Crystal & Space group & Method & Remark & Result \\
\hline
orthorhombic In$_4$AlP$_5$ & Imm2 & MS-PBEl & - & hole conductivity effective mass (directional harmonic mean) 0.226 m_e \\
hexagonal FrScTe$_2$ & P6$_3$/mmc & PBEsol & - & hole conductivity effective mass (directional harmonic mean) 0.329 m_e; Hill shear modulus 18.29 GPa; aggregate Young's modulus Y (VRH) 46.09 GPa; elastic stiffness constant C$_{11}$ 50.38 GPa; elastic stiffness constant C$_{12}$ 19.86 GPa \\
cubic Ba$_2$TiPbO$_6$ & Fm-3m & mBEEF & doubtful & hole conductivity effective mass (directional harmonic mean) 1.306 m_e \\
trigonal KNaSbH & P3m1 & vdW-DF2 & - & hole conductivity effective mass (directional harmonic mean) 0.681 m_e; Hill shear modulus 5.00 GPa; aggregate Young's modulus Y (VRH) 13.33 GPa; elastic stiffness constant C$_{11}$ 31.27 GPa; elastic stiffness constant C$_{12}$ 12.97 GPa \\
tetragonal Cs$_2$RhF$_5$ & P4/mmm & HSEsol & - & hole conductivity effective mass (directional harmonic mean) 6.016 m_e; Hill shear modulus 15.30 GPa; aggregate Young's modulus Y (VRH) 38.64 GPa; elastic stiffness constant C$_{11}$ 37.04 GPa; elastic stiffness constant C$_{12}$ 9.35 GPa; elastic stiffness constant C$_{13}$ 14.31 GPa \\
triclinic BaCuAgSnS$_3$Se & P1 & AM05 & - & hole conductivity effective mass (directional harmonic mean) 0.726 m_e \\
orthorhombic BeHgZnTe$_3$ & Imm2 & r²SCAN & - & hole conductivity effective mass (directional harmonic mean) 0.208 m_e \\
RbAuSeO2 & C2/c & PBEsol & - & hole conductivity effective mass (directional harmonic mean) 2.011 m_e \\
Tl2SnMg2Te4 & C2/m & PBEsol & - & hole conductivity effective mass (directional harmonic mean) 0.259 m_e; Hill shear modulus 12.31 GPa; aggregate Young's modulus Y (VRH) 31.65 GPa; Hill-averaged Poisson ratio 0.286; v$_L$ (polycrystal) 2.556 km/s \\
monoclinic In$_3$GaTeSeS$_2$ & Pm & r²SCAN & - & hole conductivity effective mass (directional harmonic mean) 0.897 m_e; highest Γ-point phonon frequency of the simulation cell 332.0 cm⁻¹; enthalpy of mixing ΔH$_{mix}$ from the Pm end members In$_3$GaTeS$_3$ and In$_3$GaTeSe$_3$ -4.491 meV/atom \\
orthorhombic In$_2$GeCl$_2$Br$_2$ & Immm & r2SCAN+rVV10 & - & hole conductivity effective mass (directional harmonic mean) 0.715 m_e; Hill shear modulus 9.03 GPa; aggregate Young's modulus Y (VRH) 24.42 GPa; Hill-averaged Poisson ratio 0.352; v$_L$ (polycrystal) 3.013 km/s \\
RbAgTe & P-6m2 & vdW-DF3-opt2 & doubtful: the gap is so narrow that the bands may be inverted & hole conductivity effective mass (directional harmonic mean) 0.230 m_e \\
hexagonal MgBe$_3$O$_4$ & P6$_3$mc & r²SCAN & - & hole conductivity effective mass (directional harmonic mean) 1.408 m_e; highest Γ-point phonon frequency of the simulation cell 847.4 cm⁻¹; enthalpy of mixing ΔH$_{mix}$ from the P63mc end members BeO and MgO 74.73 meV/atom \\
monoclinic BeZn$_3$Se$_2$STe & Cm & mTASK & - & hole conductivity effective mass (directional harmonic mean) 0.422 m_e \\
monoclinic ZrSe$_2$Cl$_2$ & C2/m & vdW-DF3-opt1 & - & hole conductivity effective mass (directional harmonic mean) 0.928 m_e \\
monoclinic CuAlSeS & Pm & r2SCAN+D4 & doubtful & hole conductivity effective mass (directional harmonic mean) 0.949 m_e \\